crystal; symmetry; system; method; remark; surface formation energy [J/m^2]
K5BaNb6O18; P4/mmm; (100) surface; r2SCAN; -; 0.99
Mn3Ti2TcO9; P3c1, trigonal; (10-10) surface plane; r2SCAN+U; -; 1.37
Zn3In4Te9; C2, monoclinic; (10-3) surface plane; r2SCAN+rVV10; -; 0.47
Mn2Fe2Co; R3m, rhombohedral; (10-17) surface plane; r2SCAN; -; 2.31
BaAu2S2; I41/amd, tetragonal; (103) surface plane; r2SCAN; -; 0.44
Hf3CdB4; P-6m2, hexagonal; (0001) surface plane; r2SCAN; -; 1.63
SrMg2Sb2; P-3m1, trigonal; (0001) surface plane; r2SCAN; -; 0.56
TiW; Fd-3m; (100) surface; r2SCAN+rVV10; -; 2.95
Ba3CrS5; P63/mcm, hexagonal; (10-10) surface plane; r2SCAN; -; 0.46
Cr4Pd; I4/m; (120) surface; r2SCAN+rVV10; -; 2.43
BeAl2O4; Fd-3m, cubic; (100) surface plane; r2SCAN; may be polar; 2.70
CdC2Br2; P-3m1, trigonal; (0001) surface plane; r2SCAN+rVV10; -; 0.10
MnCo; Imma, orthorhombic; (011) surface plane; r2SCAN; -; 2.00
Mg2NF; R-3m; (0001) surface; r2SCAN; -; 0.65
Ni8Pd; I4/mmm; (411) surface; r2SCAN; -; 2.20
PtGeF6; Fm-3m, cubic; (311) surface plane; r2SCAN; perhaps lowered by a distortion; 0.19